First-principles data

Calculations on SrAg3Al2 (P6/mmm, no. 191) (under uniaxial strain of +3% in the [0001] direction, other dimensions fixed) with r2SCAN+rVV10 yield an average DOS within approximately ±0.2 eV of the Fermi level of 0.433 states/eV per atom and a uniaxial stress σ (positive in tension) of 3.762 GPa. With LDA, we obtain for CuNi (Pmma) (on the lattice of CuPt) an average DOS within approximately ±0.2 eV of the Fermi level of 1.664 states/eV per atom, a Fermi velocity averaged over the Fermi surface of 1.540 10⁵ m/s, a DOS spin polarization near EF of -63.66 % and a largest on-site spin moment of 0.332 μ_B. Calculations on TiW2Al6 (C222, no. 21) (pressurized to 6 GPa) with PBEsol yield an average DOS within approximately ±0.2 eV of the Fermi level of 0.778 states/eV per atom. With r2SCAN, we obtain for LiZn5Ga4 (R-3m, no. 166) an average DOS within approximately ±0.2 eV of the Fermi level of 0.272 states/eV per atom. Calculations on CrNiGe (P6_3/mmc, no. 194) with r2SCAN (remark: not the ground state) yield an average DOS within approximately ±0.2 eV of the Fermi level of 0.427 states/eV per atom, a DOS spin polarization near EF of 22.63 % and a largest on-site spin moment of 3.045 μ_B. With GAM, we obtain for KCaHf2O6 (Cmmm, no. 65) an average DOS within approximately ±0.2 eV of the Fermi level of 0.678 states/eV per atom. With TM, we obtain for Mg2Ge3 (C2/m, no. 12) an average DOS within approximately ±0.2 eV of the Fermi level of 0.442 states/eV per atom. Calculations on CaNiSi2 (P63/mmc) (+2% uniaxial strain along [0001], other dimensions held) with r2SCAN+rVV10 yield an average DOS within approximately ±0.2 eV of the Fermi level of 0.294 states/eV per atom, a strain energy Es of 2.396 meV atom⁻¹ and a uniaxial stress σ (positive in tension) of 2.201 GPa. Calculations on Ru3NiAl4 (Cmmm, no. 65) (+0.8% [001] uniaxial strain) with mBEEF yield an average DOS within approximately ±0.2 eV of the Fermi level of 0.449 states/eV per atom. With HSE06, we obtain for Co3CuAl3 (R3m, no. 160) (-1.5% [0001] uniaxial strain) an average DOS within approximately ±0.2 eV of the Fermi level of 0.324 states/eV per atom, a DOS spin polarization near EF of -28.61 % and a largest on-site spin moment of 2.039 μ_B. Calculations on HfTa3V4 (P4/mmm) with r2SCAN yield an average DOS within approximately ±0.2 eV of the Fermi level of 1.706 states/eV per atom. With rev-vdW-DF2, we obtain for TiS2 (P6_3/mmc, no. 194) an average DOS within approximately ±0.2 eV of the Fermi level of 0.376 states/eV per atom, a Voigt–Reuss–Hill shear modulus of 18.89 GPa, a Young's modulus E in the Hill approximation of 49.84 GPa, a relative total energy (C2/m phase taken as zero) of -43.39 meV atom⁻¹ and a Voigt-Reuss-Hill Poisson ratio ν_VRH of 0.319. With rMS-RPBEl, we obtain for YCu4Ga (Cmmm, no. 65) an average DOS within approximately ±0.2 eV of the Fermi level of 0.468 states/eV per atom. Calculations on Fe2CoPt2Ni (P4mm, no. 99) with WC yield an average DOS within approximately ±0.2 eV of the Fermi level of 1.067 states/eV per atom, a DOS spin polarization near EF of -65.96 % and a largest on-site spin moment of 2.895 μ_B. With r2SCAN, we obtain for Ti2Ag2CoCuAl2 (P-4m2, no. 115) (with the lattice vectors of Ti2Rh2CoCuAl2) an average DOS within approximately ±0.2 eV of the Fermi level of 0.527 states/eV per atom. Calculations on MoRu2 (C2/m, no. 12) (+1% [100] uniaxial strain) with WC yield an average DOS within approximately ±0.2 eV of the Fermi level of 0.844 states/eV per atom. Calculations on Li3GdSb2 (P-3m1, no. 164) (with the lattice vectors of Li3AcSb2) with PBEsol yield an average DOS within approximately ±0.2 eV of the Fermi level of 1.813 states/eV per atom, a DOS spin polarization near EF of -96.91 % and a largest on-site spin moment of 6.751 μ_B. With r2SCAN, we obtain for Zr2C (P-3m1) an average DOS within approximately ±0.2 eV of the Fermi level of 0.608 states/eV per atom, a Fermi velocity averaged over the Fermi surface of 3.266 10⁵ m/s, a Voigt–Reuss–Hill shear modulus of 53.62 GPa, a Young's modulus E in the Hill approximation of 140.7 GPa, an elastic stiffness constant C11 of 302.2 GPa and an elastic stiffness constant C12 of 62.04 GPa. Calculations on Rh2NiCuAl4 (Amm2, no. 38) (pressurized to 20 GPa) with LDA yield an average DOS within approximately ±0.2 eV of the Fermi level of 0.352 states/eV per atom. With PBEsol+SOC, we obtain for HfTiNbSn (P4mm, no. 99) ((001) biaxial strain, ε∥ = +1.6%, ε⊥ = 0) an average DOS within approximately ±0.2 eV of the Fermi level of 0.737 states/eV per atom, a Fermi velocity averaged over the Fermi surface of 3.460 10⁵ m/s, a strain energy Es of 8.528 meV atom⁻¹ and an average in-plane stress (tensile positive) of 4.369 GPa. With MS2, we obtain for WCrNi (Imma, no. 74) an average DOS within approximately ±0.2 eV of the Fermi level of 1.100 states/eV per atom. Calculations on AuSbSn (R-3m, no. 166) (with the lattice vectors of CuSbSn) with PBEsol yield an average DOS within approximately ±0.2 eV of the Fermi level of 0.262 states/eV per atom. With PBEsol, we obtain for VW2Si6 (Immm, no. 71) (under uniaxial strain of +1.6% in the [100] direction, other dimensions fixed) an average DOS within approximately ±0.2 eV of the Fermi level of 0.303 states/eV per atom, a strain energy Es of 3.536 meV atom⁻¹ and a uniaxial stress σ (positive in tension) of 5.472 GPa. In experiments on Mn3Si (Heusler type, Fm-3m), the ordered moment is 0.2 μB (for Mn, Mn II site, approximate). Calculations on Mn3Si (Pm-3n, no. 223) (ferromagnetic) with MS-B86bl yield an average DOS within approximately ±0.2 eV of the Fermi level of 1.209 states/eV per atom, a DOS spin polarization near EF of 42.65 % and a largest on-site spin moment of 0.746 μ_B. Calculations on B2 AgSc (Pm-3m, no. 221) (+1% (001) biaxial strain) with PBEsol yield an average DOS within approximately ±0.2 eV of the Fermi level of 0.866 states/eV per atom, a Fermi velocity averaged over the Fermi surface of 4.299 10⁵ m/s, a strain energy Es of 0.529 meV atom⁻¹ and an average in-plane stress (tensile positive) of 0.715 GPa. With LDA (VWN), we obtain for ZrAu5Ag2 (I4/mmm, no. 139) (with the lattice vectors of ZrPd5Ag2) an average DOS within approximately ±0.2 eV of the Fermi level of 0.358 states/eV per atom. Calculations on Ge2Sn3C3 (Pm, no. 6) (+1.5% [100] uniaxial strain) with PBEsol yield an average DOS within approximately ±0.2 eV of the Fermi level of 0.092 states/eV per atom, a strain energy Es of 1.367 meV atom⁻¹ and a uniaxial stress σ (positive in tension) of 1.698 GPa. With PBEsol, we obtain for Ca2W2N5 (C2/m) (on the lattice of Sr2W2N5) an average DOS within approximately ±0.2 eV of the Fermi level of 0.216 states/eV per atom. With optB88-vdW, we obtain for PtSeTe (P3m1, no. 156) an average DOS within approximately ±0.2 eV of the Fermi level of 0.321 states/eV per atom and a Fermi velocity averaged over the Fermi surface of 4.702 10⁵ m/s. Calculations on Ba2Pb2As2O (I4/mmm) (on the lattice of Ba2Ca2As2O) with LDA yield an average DOS within approximately ±0.2 eV of the Fermi level of 0.110 states/eV per atom. Calculations on TaCu5 (P-62m, no. 189) with OFR2 yield an average DOS within approximately ±0.2 eV of the Fermi level of 0.418 states/eV per atom and a relative total energy (P4/mmm phase taken as zero) of 23.39 meV atom⁻¹. Calculations on MgHf3N4 (Pm-3m, no. 221) with TM yield an average DOS within approximately ±0.2 eV of the Fermi level of 0.155 states/eV per atom.